Task: estimate the r2SCAN-D4//ωB97X-D3(BJ) result for gaseous SiCp (name: (cyclopentadienyl)silicon) (remark: not checked against measurements; a ground state's spin is unsure).
Answer: electron affinity (adiabatic, anion rearranged) 0.61 eV and vertical detachment energy of the isomerized anion 1.35 eV

Q: What does r2SCAN-D4//ωB97X-D3(BJ) give for gaseous MeSO3H (name: methanesulfonic acid) (remark: not checked against measurements)?
A: The adiabatic EA (anion relaxes to weakly associated fragments) is 0.16 eV and the vertical photodetachment energy of the anion (loosely associated fragments) is 3.56 eV.

Q: What does ωB97M-V//ωB97X-D3(BJ) give for gaseous ZnEt2(OMe2) (name: (dimethyl ether)diethylzinc) (remark: not checked against measurements; more diffuse functions might bind the anion more; the ion is at best metastable; a dipole-bound anion wouldn't show in this basis)?
A: The adiabatic EA (anion relaxes to weakly associated fragments) is -0.58 eV.

Q: What does r2SCAN-D4//ωB97X-D3(BJ) give for gaseous Ge(OH)(dmap) (name: (1-dimethylamino-2-propoxo)(hydroxo)germanium) (remark: not checked against measurements; the ion is at best metastable; a dipole-bound anion wouldn't show in this basis)?
A: The electron affinity (adiabatic, anion rearranged) is -0.19 eV.

Task: estimate the ωB97M-V//ωB97X-D3(BJ) result for gaseous LuCl (name: lutetium monochloride) (remark: not checked against measurements; includes a large, rough spin-orbit shift; more diffuse functions might bind the anion more).
Answer: adiabatic electron affinity Eea 0.18 eV and vertical detachment energy (VDE) of the anion 0.19 eV

Task: estimate the ωB97M-V//ωB97X-D3(BJ) result for gaseous NO2 (name: nitrogen dioxide).
Answer: adiabatic electron affinity Eea 2.27 eV

Q: What does PBE0-D3(BJ)//ωB97X-D3(BJ) give for gaseous TaH2F (name: fluorodihydridotantalum) (remark: not checked against measurements; a ground state's spin is unsure)?
A: The adiabatic electron affinity Eea is 0.71 eV and the vertical detachment energy (VDE) of the anion is 1.08 eV.

Q: What does B2GP-PLYP-D3(BJ)//ωB97X-D3(BJ) give for gaseous TiCl2(OH) (name: dichloro(hydroxo)titanium) (remark: not checked against measurements; a structure keeps a stray imaginary mode)?
A: The adiabatic electron affinity Eea is 1.32 eV and the vertical detachment energy (VDE) of the anion is 1.76 eV.

Task: estimate the B2GP-PLYP-D3(BJ)//ωB97X-D3(BJ) result for gaseous ZnH(OiPr) (name: hydrido(isopropoxo)zinc) (remark: not checked against measurements; the ion is at best metastable).
Answer: adiabatic electron affinity Eea -0.11 eV and vertical detachment energy (VDE) of the anion 0.83 eV

Q: What does CCSD(T)//ωB97X-D3(BJ) give for gaseous CF3CF=CHF (name: (Z)-1,2,3,3,3-pentafluoropropene) (remark: the ion is twisted about the double bond; the ion is at best metastable)?
A: The adiabatic electron affinity Eea is -0.15 eV.

Q: What does PBE0-D3(BJ)//ωB97X-D3(BJ) give for gaseous SiMe(OMe) (name: methoxo(methyl)silicon) (remark: not checked against measurements; more diffuse functions might bind the anion more; the ion is at best metastable)?
A: The adiabatic electron affinity Eea is 0.22 eV and the vertical detachment energy (VDE) of the anion is 0.37 eV.

Task: estimate the B2GP-PLYP-D3(BJ)//ωB97X-D3(BJ) result for gaseous NiF(dmamp) (name: (1-dimethylamino-2-methyl-2-propoxo)fluoronickel) (remark: not checked against measurements; spin-contaminated; an electronic state is unsure).
Answer: adiabatic electron affinity Eea 0.30 eV and vertical detachment energy (VDE) of the anion 0.66 eV